a-O₀.₆₆₆₇Zr₀.₃₃₃₃, Zr-site Sb (Sb_Zr) by HSE06 (remark: this method missed its lab check; a learned potential made the glass; only 3 of 6 sites gave a value) → standard deviation of the vertical +1 → 0 trap level above the valence band edge, taken over sites 0.10 eV
a-O₀.₅₇₁₄In₀.₁₄₂₉Ga₀.₁₄₂₉Zn₀.₁₄₂₉, In-site Sb (Sb_In) by HSE06 (remark: this method missed its lab check; a learned potential made the glass; often inside a band) → standard deviation of the vertical +1 → 0 trap level above the valence band edge, taken over sites 0.21 eV
amorphous Na2Si2O5, Cr on Si's site by HSE06 (remark: this method missed its lab check; a learned potential made the glass; HSE06 spreads holes too much in silica; only 3 of 6 sites gave a value) → standard deviation of the vertical 0 → +1 trap level above the valence band edge, taken over sites 0.29 eV
a-O₀.₆Sr₀.₂Ti₀.₂, Ti-site In (In_Ti) by HSE06 (remark: this method missed its lab check; a learned potential made the glass; only 2 of 6 sites gave a value) → standard deviation of the vertical -1 → 0 trap level above the valence band edge, taken over sites 0.00 eV, standard deviation of the vertical -2 → -3 trap level above the valence band edge, taken over sites 0.20 eV
amorphous Si3N4, interstitial Br by HSE06 (remark: this method missed its lab check in oxides; a learned potential made the glass) → standard deviation of the vertical +1 → 0 trap level above the valence band edge, taken over sites 0.50 eV, standard deviation of the vertical 0 → -1 trap level above the valence band edge, taken over sites 0.43 eV
a-O₀.₆Y₀.₄, interstitial O (Oᵢ) by HSE06 (remark: this method missed its lab check; a learned potential made the glass; only 2 of 6 sites gave a value) → standard deviation of the vertical -2 → -1 trap level above the valence band edge, taken over sites 0.04 eV
a-O₀.₆₆₆₇Zr₀.₁₆₆₇Si₀.₁₆₆₇, Zr-site vanadium by HSE06 (remark: this method missed its lab check; a learned potential made the glass; only 3 of 6 sites gave a value; often inside a band) → standard deviation of the vertical -1 → -2 trap level above the valence band edge, taken over sites 0.20 eV
a-O₀.₆₂₅Al₀.₂₅Hf₀.₁₂₅, Al-site As (As_Al) by HSE06 (remark: this method missed its lab check; a learned potential made the glass; only 3 of 6 sites gave a value) → standard deviation of the vertical 0 → -1 trap level above the valence band edge, taken over sites 0.37 eV
a-O₀.₆₆₆₇Hf₀.₁₆₆₇Si₀.₁₆₆₇, Hf-site Ge (Ge_Hf) by HSE06 (remark: this method missed its lab check; a learned potential made the glass) → standard deviation of the vertical -1 → 0 trap level above the valence band edge, taken over sites 0.42 eV, standard deviation of the vertical -1 → -2 trap level above the valence band edge, taken over sites 0.39 eV, standard deviation of the vertical -2 → -1 trap level above the valence band edge, taken over sites 0.68 eV
a-O₀.₄₅₄₅Hf₀.₁₈₁₈Si₀.₁₈₁₈N₀.₁₈₁₈, Si-site Ag (Ag_Si) by HSE06 (remark: this method missed its lab check in oxides; a learned potential made the glass; only 2 of 6 sites gave a value) → standard deviation of the vertical -1 → 0 trap level above the valence band edge, taken over sites 0.13 eV
amorphous HfO2, Cr on Hf's site by HSE06 (remark: this method missed its lab check; a learned potential made the glass) → standard deviation of the vertical +2 → +1 trap level above the valence band edge, taken over sites 0.67 eV, standard deviation of the vertical +1 → 0 trap level above the valence band edge, taken over sites 0.36 eV, standard deviation of the vertical 0 → -1 trap level above the valence band edge, taken over sites 0.70 eV, standard deviation of the vertical -1 → 0 trap level above the valence band edge, taken over sites 0.17 eV, standard deviation of the vertical -1 → -2 trap level above the valence band edge, taken over sites 0.36 eV, standard deviation of the vertical -2 → -1 trap level above the valence band edge, taken over sites 0.35 eV
a-O₀.₆In₀.₄, interstitial O (Oᵢ) by HSE06 (remark: this method missed its lab check; a learned potential made the glass; only 2 of 6 sites gave a value) → standard deviation of the vertical 0 → +1 trap level above the valence band edge, taken over sites 0.20 eV, standard deviation of the vertical -1 → -2 trap level above the valence band edge, taken over sites 0.18 eV
a-O₀.₆Al₀.₄, Al-site Ca (Ca_Al) by HSE06 (remark: this method missed its lab check; a learned potential made the glass; only 2 of 6 sites gave a value) → standard deviation of the vertical 0 → -1 trap level above the valence band edge, taken over sites 0.60 eV
a-O₀.₆La₀.₄, La-site B (B_La) by HSE06 (remark: this method missed its lab check; a learned potential made the glass; only 2 of 6 sites gave a value) → standard deviation of the vertical +1 → 0 trap level above the valence band edge, taken over sites 0.03 eV
a-Al₀.₅N₀.₅, Al-site Ni (Ni_Al) by HSE06 (remark: this method missed its lab check in oxides; a learned potential made the glass) → standard deviation of the vertical 0 → -1 trap level above the valence band edge, taken over sites 0.40 eV, standard deviation of the vertical -2 → -1 trap level above the valence band edge, taken over sites 0.62 eV
amorphous Zr2Al2O7, Ag on Al's site by HSE06 (remark: this method missed its lab check; a learned potential made the glass) → standard deviation of the vertical +1 → 0 trap level above the valence band edge, taken over sites 0.66 eV, standard deviation of the vertical 0 → -1 trap level above the valence band edge, taken over sites 0.44 eV, standard deviation of the vertical -1 → 0 trap level above the valence band edge, taken over sites 0.49 eV, standard deviation of the vertical -1 → -2 trap level above the valence band edge, taken over sites 0.55 eV, standard deviation of the vertical -2 → -1 trap level above the valence band edge, taken over sites 0.26 eV
a-O₀.₇₁₄₃Ta₀.₂₈₅₇, Ta-site Se (Se_Ta) by HSE06 (remark: this method missed its lab check; a learned potential made the glass) → standard deviation of the vertical 0 → +1 trap level above the valence band edge, taken over sites 0.46 eV, standard deviation of the vertical 0 → -1 trap level above the valence band edge, taken over sites 0.41 eV, standard deviation of the vertical -1 → 0 trap level above the valence band edge, taken over sites 0.19 eV